At the LAK on r²SCAN geometries level, a Ga atom (bonded to 4 O; 3.20 Å from the defect) at interstitial H (charge -1; as H on metal; nearest metals In at 1.9 Å, In at 2.1 Å, In at 2.8 Å, In at 2.8 Å and Zn at 2.9 Å) in low-density non-crystalline InGaZnO4 (mass density 4.75 g/cm³) (remark: such values missed their lab check; a learned potential made the glass; the structure isn't a minimum in HSE06; usually not the lowest form at this charge) shows a quadrupole coupling C_Q of ⁷¹Ga of 20.0 MHz. According to ωB97M-V/SMD//B3LYP-D4 with 12 explicit outer waters, C2H3N3 binding to [Fe(H2O)6]³⁺ in water (giving [Fe(C2H3N3)(H2O)5]³⁺ + H2O) (ligand, in any protonation state: 1,2,4-triazole) (remark: this method missed its lab check; the method's mean absolute error on like measurements is 1.8 log units) has a log10 of the binding constant at 25 °C of -0.1 and a standard Gibbs energy of reaction at 25 °C of 0.8 kJ/mol. According to rev-vdW-DF2//r²SCAN+rVV10, the reaction MgCl2(PMe3)* + 2 H* (on O) → Mg vacancy holding 2 H + MgCl2(PMe3)(g) at a top Mg atom (originally bonded to 5 O) on pristine MgO(100) surface (1.41 nm² surface cell) (remark: not checked against measurements; a state may be metastable) has a desorption energy of the etch product of 2.70 eV. According to DD-PBE0, H at an interstitial site in amorphous In-Ga-Zn oxide (In:Ga:Zn = 4:2:3 at. ratio) (model 5 (168 atoms/cell), Fermi level at EC, reservoir ½H2) (remark: a learned potential made the glass; the activation energy is too high, to judge by measurements) has a lowest formation energy plus long-range migration barrier (charge +1) of 0.59 eV. At the rev-vdW-DF2//r²SCAN+rVV10 level, the reaction Cl* + H* → HCl(g) (recombinative desorption) at neighbouring atoms of two dimers in one row (Si-Cl and Si-H) on otherwise adsorbate-free Si(001)-(2×1) (2.36 nm² surface cell) (remark: r2SCAN+rVV10 missed its lab check on barriers; no saddle was found) shows an activation barrier of 2.35 eV. According to hybrid DFT (HSE06), N_O in ordered Hf0.5Zr0.5O2 (P21) (ordered alloy, substitution at a 2a site surrounded by 2 zirconium, 1 hafnium and 1 oxygen atoms, on average 2.21 Å away) has a distance from the N atom to its nearest neighbour, O (charge +5) of 1.26 Å, a displacement of the N atom from the lattice site (charge +5) of 1.90 Å, a distance from the N atom to its nearest neighbour, O (charge +4) of 1.33 Å, a displacement of the N atom from the lattice site (charge +4) of 1.57 Å, a distance from the N atom to its nearest neighbour, O (charge +3) of 1.42 Å and a displacement of the N atom from the lattice site (charge +3) of 1.46 Å. At the r²SCAN+rVV10 level, the reaction Si-N + H2O → Si-OH + H-N of one molecule with one Si-N bond in Si4O5N2 glass (at one 1.75 Å bond picked for a low transition state, with the attacked Si bonded to 2 O and 2 N, and the leaving N to 3 Si at angles of 115° and 129° to the bond, in the product) (remark: a learned potential made the glass; the attacked bond doesn't fully break) shows a Bader charge of the attacked Si of 3.19 e, a Bader charge of the leaving N of -2.03 e, a Bader charge of the molecule's O of -1.44 e and a Bader charge of the transferred H of 0.50 e. At the scalar-relativistic LDA level, an isolated pair of neutral Zn and Zr atoms (lowest electronic state found, relative to the separate atoms) (remark: not checked against measurements) shows an interaction energy (0.3 Å apart) of 7726.0 eV, an interaction energy (0.35 Å apart) of 5187.2 eV, an interaction energy (0.4 Å apart) of 3610.3 eV, an interaction energy (0.45 Å apart) of 2567.7 eV, an interaction energy (0.5 Å apart) of 1881.6 eV and an interaction energy (0.6 Å apart) of 1040.4 eV. According to DFT (r2SCAN), Mn_Ga in zinc-blende gallium arsenide (total spin moment of 4 μB in the 0 charge state and 5 μB in the -1 charge state) (remark: depends on the cell's size) has a mass-weighted displacement ΔQ between the charge states (0/-1) of 1.11 amu^½ Å and a largest displacement of an atom between the charge states (0/-1) of 0.04 Å. At the DFT (r2SCAN) level, the P_Si–F_O pair in low quartz (silica) (charge 0, atom: P with 3 O at 1.60 to 1.64 Å, part of the defect) shows a Bader charge of P (ground state) of 2.30 e. According to r²SCAN+rVV10, a bilayer of α-In2Se3-type In2S3 (fourfold side down) on α-In2Se3-type In2S3 (fourfold side up) midway between AcBbA BcCaB and AcBbA CaAbC stacking (stacking written from the bottom layer up, anion sites capitalized, field D/ε0 applied normal to the layers, positive toward the top, no relaxation in the field) (remark: not checked against measurements) has an energy relative to AcBbA BcCaB stacking at 2 V/nm of 20.45 meV per unit cell. According to HSE06 on r²SCAN geometries, a Ga atom (neighbours O at 1.86, 1.87, 1.89 and 1.91 Å; nearest metal Ga at 2.85 Å; 2.8 Å from the defect) at interstitial H (charge +1; as a hydroxyl; nearest metals Ga at 2.4 Å, Zn at 2.5 Å, Ga at 2.5 Å, Ga at 2.8 Å and In at 2.9 Å) in amorphous In-Ga-Zn oxide (In:Ga:Zn = 2:2:1) (remark: such values missed their lab check; a learned potential made the glass; includes a lasting rearrangement of the glass) has a quadrupole coupling C_Q of ⁷¹Ga of 26.6 MHz and a field-gradient asymmetry η of 0.60.